| formula | system | theory | remark | E_seg at the most stable site, relative to a bulk Al3Sc interstitial site (negative = bound) [eV] |
|---|---|---|---|---|
| interstitial B at the Σ5 (310)[001] symmetric tilt grain boundary in L12 Al3Sc | one solute atom per 1.06 nm² | RPBE | not checked against measurements | -0.92 |